Computed values

crystal, case, functional, remark, solute segregation energy to the energetically preferred site from a substitutional site in bulk MoSi₂ (negative if bound) [eV]
Mg substituting for Mo at the (112)[1-10] symmetric tilt grain boundary in C11b MoSi2, one solute atom per 0.82 nm², PBEsol, not checked against measurements, -1.14